{"compound": "Ru(0001) with one hcp-bound O atom per four top-layer Ru atoms (2×2 periodicity)", "system": "Ru atom (bonded to 10 C) of intact adsorbed RuCp2, adsorbate coverage of 0.99 per nm²", "method": "r2SCAN on r2SCAN+rVV10 geometries", "ground-state Bader charge of Ru [e]": 0.62, "Ru Bader charge (core-hole state, incl. hole charge) [e]": 0.36, "change in adsorbate Bader electron population from the ground state to the core-hole state (overestimates electron transfer)": 0.58}